Calculated properties

When Al4InP2As3 [#160] (ε = +2% along [0001], all other strain components zero) is calculated with GFN1-xTB (tight binding), the strain-induced change in total energy is 3.345 meV atom⁻¹ and the uniaxial stress (+ tensile, − compressive) is 2.340 GPa.
When Ga2SbAs [#156] (+3% biaxial strain in (0001), no Poisson relaxation) is calculated with DFT-PBE, the strain-induced change in total energy is 17.15 meV atom⁻¹ and the direction-averaged in-plane stress σip (positive for tension) is 3.301 GPa.
When Nb7TaN8 [#42] is calculated with DFT (LDA), the calculated energy band gap is 0.0 eV.
When Si4Ge3C [P-43m] (-1.5% uniaxial strain along [111]) is calculated with PET-OMAD-S (machine-learned potential), the volume is 18 A^3/atom.
When Pb8SeTe7 [#12] (+1.6% [010] uniaxial strain) is calculated with GFN1-xTB (tight binding), the volume is 30 A^3/atom.
We ran revTPSS on PtHfS4 [#10] (-1.5% [001] uniaxial strain) and found that its calculated min. direct gap is 0.956 eV.
When Sn2GeSiO8 [#6] ((001)-plane biaxial strain: +1.5%) is calculated with DFT-PBE, the length of lattice vector a is 4.622 Å, the length of lattice vector b is 3.087 Å, the lattice parameter c is 9.110 Å, the density is 5.955 g cm⁻³, the ⟨dNN⟩ is 1.922 Å and the shortest bond length from Si to its first coordination sphere is 1.767 Å.
When SnGe2 [#187] ((0001)-plane biaxial strain: +2%) is calculated with DFT-PBE, the volume is 29 A^3/atom.
In experiments on unstrained ZnCO3 (R-3c), the density is 4.42 g/cm³. In experiments on unstrained ZnCO3 (calcite type (smithsonite), R-3c), a = 4.653, c = 15.025 Å (299 K, X-ray diffraction). We ran DFT-PBEsol on smithsonite (ZnCO3) (+1% [1-100] uniaxial strain) and found that its length of lattice vector a is 4.687 Å, its lattice parameter c is 14.82 Å, its density is 4.459 g cm⁻³, its ⟨dNN⟩ is 1.452 Å, its shortest bond length from Zn to its first coordination sphere is 2.095 Å and its longest Zn–neighbour distance in the first coordination sphere is 2.116 Å.
When InSb4AlN6 [#156] (cell parameters taken from InGa4AlN6) is calculated with DFT-PBEsol, the density of states N(E) averaged over approximately EF ± 0.4 eV is 0.221 states/eV per atom.
When Pt2Co3Mn3 [#99] is calculated with DFT-PBE (remark: not the ground state), the total magnetic moment per atom is 2.1 μB per atom.
When Ga2InScO6 [#146] is calculated with DFT-PBEsol, the length of lattice vector a is 5.212 Å, the lattice parameter c is 13.76 Å, the density is 6.080 g cm⁻³ and the ⟨dNN⟩ is 1.967 Å.
When Ni3Pd3FeMn [#38] is calculated with MACE-MPA-0 (machine-learned potential), the bulk modulus B is 166 GPa.
When MoTi [#65] (+1% biaxial strain in (001), no Poisson relaxation) is calculated with AM05, the density of states N(E) averaged over approximately EF ± 0.2 eV is 1.190 states/eV per atom, the Fermi-surface average of vF is 4.459 10⁵ m/s, the strain-induced change in total energy is 4.162 meV atom⁻¹ and the direction-averaged in-plane stress σip (positive for tension) is 4.181 GPa.
We ran DFT-PBE on w-BN [P63mc] and found that its wavenumber of the lowest-lying optical phonon at the Brillouin zone centre (negative if imaginary) is 475.1 cm-1.
We ran DFT-PBE on ReO3-type WO3 (ε = +2% along [001], all other strain components zero) and found that its strain-induced change in total energy is 9.699 meV atom⁻¹ and its uniaxial stress (+ tensile, − compressive) is 10.97 GPa.
We ran DFT-PBEsol on Zr2SnHfO6S2 [#42] and found that its E_form is -2.5 eV per atom.
Measurements on AlAs (cubic, F-43m) find a bulk modulus of 78 GPa. We ran PET-OMAD-S (machine-learned potential) on wurtzite AlAs and found that its bulk modulus B is 70 GPa.
We ran HSE06@PBE on Ag2ClBr [P4/mmm] (remark: doubtful: the step to a band edge, which was taken from another method's bands, may not hold here) and found that its calculated min. direct gap is 1.410 eV.
We ran DFT-PBE on Ni5Zn2Al3 [P4/mmm] (+2% biaxial strain in the (100) plane) and found that its density of states N(E) averaged over approximately EF ± 0.2 eV is 0.491 states/eV per atom, its strain-induced change in total energy is 3.082 meV atom⁻¹ and its direction-averaged in-plane stress σip (positive for tension) is 2.567 GPa.
When HfCrAgS4 [#10] (+0.8% [100] uniaxial strain) is calculated with DFT-PBEsol, the total magnetic moment per atom is 0.4 μB per atom.
We ran PET-OMat-S (machine-learned potential) on HgZn3S2Se2 [#8] (remark: without LO-TO splitting) and found that its highest phonon wavenumber at q = 0 (without LO–TO splitting) is 271 cm-1.
Measurements on La2O3 (C-form, Ia-3) find an optical gap of 5.6 eV (film, onset of strong absorption, UV absorption edge). When hexagonal La2O3 [P-3m1] (+1.5% biaxial strain in the (10-10) plane) is calculated with HSE06@PBE, the calculated min. direct gap is 5.841 eV.
We ran HSE06@PBE on an isolated sheet of In2TeSe and found that its calculated energy band gap is 1.7 eV.
We ran DFT-r2SCAN on InSb and found that its E − EWZ is -11.61 meV atom⁻¹.
When GaAlNAs [P3m1] (on the lattice of GaAlNP) is calculated with DFT-r2SCAN, the density of states N(E) averaged over approximately EF ± 0.2 eV is 0.113 states/eV per atom.
When WMoO6 [Pmm2] (-0.75% uniaxial strain along [001]) is calculated with SevenNet-l3i5 (machine-learned potential), the strain-induced change in total energy is 0.396 meV atom⁻¹ and the uniaxial stress (+ tensile, − compressive) is -1.196 GPa.
When Ni2Hf2GeSi3 [#6] (-1% [100] uniaxial strain) is calculated with DFT-PBE, the length of lattice vector a is 5.473 Å, the length of lattice vector b is 3.715 Å, the lattice parameter c is 6.444 Å, the density is 8.000 g cm⁻³, the ⟨dNN⟩ is 2.428 Å and the shortest bond length from Si to its first coordination sphere is 2.308 Å.
When Sc3SbTe6 [#160] is calculated with r²SCAN+D3(BJ), the E_form is -1.1 eV per atom.
When SnGe2N4 [Imma] is calculated with r²SCAN+rVV10, the conduction-band effective mass is 0.18 m0.
We ran DFT-HSE06 on a sheet of Bi4S3Te3 (remark: doubtful) and found that its E_vac − E_VBM is 5.7 eV.
When Sn2LaKO6 [#25] is calculated with DFT-r2SCAN, the Hill shear modulus is 95.09 GPa, the isotropic Young's modulus in the Voigt–Reuss–Hill (VRH) scheme is 240.0 GPa, the Voigt-Reuss-Hill Poisson ratio ν_VRH is 0.262, the isotropic aggregate VP is 6.814 km s⁻¹ and the S-wave velocity of the polycrystalline material is 3.870 km s⁻¹.